Computed values

InGaZnO4 in the amorphous phase, O atom (bonded to 1 In and 2 Zn; 2.91 Å from the defect) at an O vacancy (charge 0; the missing O was bonded to 1 In, 1 Ga and 1 Zn; nearest metals In at 1.6 Å, Ga at 1.7 Å, Zn at 2.2 Å, Zn at 3.0 Å and Ga at 3.6 Å) by r²SCAN (remark: such values missed their lab check; a learned potential made the glass) -> quadrupole coupling C_Q of ¹⁷O 5.42 MHz, field-gradient asymmetry η 0.82